{"compound": "BaCu₂Sn₂", "space_group": "C2/m, #12", "method": "vdW-DF-cx", "calculated band gap [eV]": 0.00}
{"compound": "Nb₈AlC₄", "space_group": "C2/m, #12", "method": "r2SCAN meta-GGA", "formation enthalpy [eV per atom]": -0.53}